DFT results

According to r2SCAN meta-GGA, Rb2K2O(NO2)2 [Immm] has a first-neighbor distance r(N–O) of 1.26 Å, a first-neighbor distance r(K–O) of 2.57 Å and a first-neighbor distance r(Rb–O) of 2.71 Å.

According to r2SCAN meta-GGA, Co4Ga [P-1] has a first-neighbor distance r(Co–Co) of 2.45 Å and a first-neighbor distance r(Co–Ga) of 2.50 Å.

At the r2SCAN meta-GGA level, LaPtInGa2 [P4/nmm] shows a first-neighbor distance r(Pt–Ga) of 2.43 Å, a first-neighbor distance r(In–Ga) of 2.85 Å and a first-neighbor distance r(La–Ga) of 3.32 Å.

According to r2SCAN+rVV10, RbSm2CuSe4 [Cmcm] has a first-neighbor distance r(Cu–Se) of 2.45 Å, a first-neighbor distance r(Sm–Se) of 2.86 Å and a first-neighbor distance r(Rb–Se) of 3.30 Å.

According to r2SCAN+rVV10, SnBi2Sb [R-3m] has a first-neighbor distance r(Sn–Bi) of 3.14 Å and a first-neighbor distance r(Bi–Sb) of 3.16 Å.

According to r2SCAN meta-GGA, Ti2AgIn3 [P4/mmm] has a first-neighbor distance r(Ti–In) of 2.99 Å and a first-neighbor distance r(Ag–In) of 3.02 Å.

According to r2SCAN meta-GGA, LaAuO2 [R-3m] has a first-neighbor distance r(Au–O) of 2.00 Å and a first-neighbor distance r(La–O) of 2.44 Å.

According to r2SCAN meta-GGA, MgMnPdPt [I-4m2] has a first-neighbor distance r(Mg–Pd) of 2.72 Å, a first-neighbor distance r(Mg–Pt) of 2.72 Å and a first-neighbor distance r(Mn–Pd) of 2.72 Å.

At the r2SCAN meta-GGA level, Na3LiTh2S6 [C2/m] shows a first-neighbor distance r(Th–S) of 2.78 Å, a first-neighbor distance r(Li–S) of 2.86 Å and a first-neighbor distance r(Na–S) of 2.89 Å.

According to r2SCAN+U, RbPbCuF6 [Imma] has a first-neighbor distance r(Cu–F) of 1.88 Å, a first-neighbor distance r(Pb–F) of 2.39 Å and a first-neighbor distance r(Rb–F) of 2.82 Å.

According to r2SCAN meta-GGA, Sc3MnAl3Si2 [P-62m] has a first-neighbor distance r(Al–Si) of 2.57 Å, a first-neighbor distance r(Mn–Al) of 2.57 Å and a first-neighbor distance r(Sc–Mn) of 2.78 Å.

According to r2SCAN meta-GGA, CoNi3Pt12 [P4/mmm] has a first-neighbor distance r(Ni–Pt) of 2.72 Å, a first-neighbor distance r(Co–Pt) of 2.73 Å and a first-neighbor distance r(Pt–Pt) of 2.73 Å.

At the r2SCAN meta-GGA level, BaMg2PdGa [P4/mmm] shows a first-neighbor distance r(Pd–Ga) of 2.46 Å, a first-neighbor distance r(Mg–Pd) of 2.55 Å and a first-neighbor distance r(Ba–Mg) of 3.54 Å.

According to r2SCAN+rVV10, C8H13Br2NO4 [P21] has a first-neighbor distance r(C–H) of 1.08 Å, a first-neighbor distance r(O–N) of 1.22 Å, a first-neighbor distance r(C–O) of 1.40 Å, a first-neighbor distance r(C–C) of 1.51 Å and a first-neighbor distance r(C–Br) of 1.98 Å.

At the r2SCAN+rVV10 level, Ba5AlI5 [C2/m] shows a first-neighbor distance r(Ba–Al) of 3.31 Å and a first-neighbor distance r(Ba–I) of 3.50 Å.

According to r2SCAN meta-GGA, SrTiTaIr2 [I-4m2] has a first-neighbor distance r(Ta–Ir) of 2.58 Å, a first-neighbor distance r(Ti–Ir) of 2.58 Å and a first-neighbor distance r(Sr–Ir) of 3.39 Å.